{"formula": "(0001)-oriented ruthenium with 1.3 × 10¹⁴ chlorine atoms/cm² added to its bare surface", "case": "recoil ejection of RuCl from the surface, kick along the outward normal to the group fragment of 1 Ru and 1 Cl as a whole with ligands that it shared with its neighbours, which has 9 Ru-Ru and 2 Cl-Ru bonds to the surface and whose Ru lies 1.95 Å below the highest atom, 0.76 nm² cell at 0 K, one trajectory after a recoil of 8.844 eV", "xc": "r2SCAN molecular dynamics", "greatest force pulling the fragment of 1 Ru and 1 Cl back [eV/Å]": 3.26, "rise of the fragment of 1 Ru and 1 Cl at the greatest force [Å]": 0.54, "angle of its flight from the normal (as the fragment of 1 Ru and 1 Cl comes clear) [degrees]": 73, "kinetic energy of its lateral motion (as the fragment of 1 Ru and 1 Cl comes clear) [eV]": 0.01, "kinetic energy of its rotation and vibration (as the fragment of 1 Ru and 1 Cl comes clear) [eV]": 0.16, "kinetic energy of the slab (as the fragment of 1 Ru and 1 Cl comes clear) [eV]": 0.18}
{"formula": "Zn₂SnO₄ (P₄₁₂₂) with 6.25% of the Sn atoms replaced by Ta (7.7×10²⁰ cm⁻³)", "case": "non-SOC calculation, ordered array of neutral impurities, host at its undoped r2SCAN lattice constants", "xc": "LAK on r2SCAN geometries", "remark": "the same calculation in HSE06 missed its lab check", "band-filling shift of the absorption edge for as many electrons in the rigid bands of the dopant-free host [eV]": 0.942, "Drude effective mass of the dopant-free host with as many conduction electrons, modelled with rigid bands [m_e]": 0.400, "unscreened plasma frequency ħω_p (rigid-band model of the undoped host, same electron density) [eV]": 1.63}